HfBe₅ intermetallic (P6/mmm), geometry optimized at the r²SCAN level by r2SCAN+SOC -> areal ballistic conductance for transport normal to the (0001) plane 0.349 ×10¹⁵ S/m², areal ballistic conductance for transport normal to the (101̄0) plane 0.423 ×10¹⁵ S/m², areal ballistic conductance for transport normal to the (112̄0) plane 0.420 ×10¹⁵ S/m², areal ballistic conductance for transport normal to the (101̄1) plane 0.397 ×10¹⁵ S/m²